Simulation summary

TASK gives YCuS2 (P3m1) a calculated direct band gap of 2.748 eV.
r2SCAN+SOC predicts that TiGaN2 (R3m) (remark: doubtful: it includes the strain energy of another functional's geometry) has a formation energy from the elements of -1.06 eV atom⁻¹.
HSE06 hybrid DFT predicts that Y₄Cu₂LiAgC₂ (I4/mmm) has an atomic volume of 19.2 Å³/atom.
HSE06 hybrid DFT predicts that Ag₃CuCl₄ (I4̄2m) (+1.2% equibiaxial strain in (100)) (remark: without LO-TO splitting) has a top zone-centre optical mode of 213 cm^-1.